DFT results

r²SCAN+rVV10 gives CuTlAs(001) surface (P4/nmm) a surface energy γ of 0.28 J/m².
r2SCAN gives La11LuGa20O48(010) surface (F222) a surface energy γ of 1.36 J/m².
r2SCAN gives the (010) surface of Ag2BeSiSe4 (Pc) a surface energy γ of 0.20 J/m².
r2SCAN predicts that hR24-tungsten triboride(01-12) surface has a surface energy γ of 2.96 J/m².
r2SCAN gives CaCu5-type SrCu5(30-31) surface a surface energy γ of 1.13 J/m².
r2SCAN predicts that Cs16IF15(210) surface (Fm-3m) (remark: perhaps lowered by a distortion) has a surface energy γ of 0.14 J/m².
r2SCAN predicts that Fe2NiB(121) surface (Pnma) has a surface energy γ of 2.53 J/m².
r2SCAN gives Ni3Ti-type HfPt3(20-21) surface a surface energy γ of 2.31 J/m².